DFT results

With detailed balance with unit sticking on optB88-vdW//rev-vdW-DF2, we obtain for CH3CH(CH3)OH on Rh(111) (remark: the same calculation in rev-vdW-DF2 missed its lab check on binding energies) a log10 of the desorption rate constant in s⁻¹ (200 °C) of 7.6, a log10 of the desorption rate constant in s⁻¹ (300 °C) of 9.1 and a log10 of the desorption rate constant in s⁻¹ (400 °C) of 10.1.
Calculations on SiBr3I/MoSi2(110) (tetragonal phase, Mo/Si-terminated) with detailed balance with unit sticking on rev-vdW-DF2 (remark: this method missed its lab check on binding energies) yield a log10 of the desorption rate constant in s⁻¹ (200 °C) of -11.6, a log10 of the desorption rate constant in s⁻¹ (300 °C) of -6.7 and a log10 of the desorption rate constant in s⁻¹ (400 °C) of -3.3.